Calculated properties

a Ga vacancy near the interface of pseudomorphic Al0.5Ga0.5N on GaN(0001), 3.6 Å into the GaN from interface 1, the Ga face, (0001), of GaN against Al0.5Ga0.5N, at a site bonded to 4 N
functional: TASK
remark: one site in one model; shallow levels aren't counted; the defect moves or rebonds away from this site
lowest-energy charge state with the Fermi level at the GaN valence band edge: 3 e
q(E$_{F}$ = E$_{CBM}$), GaN: -3 e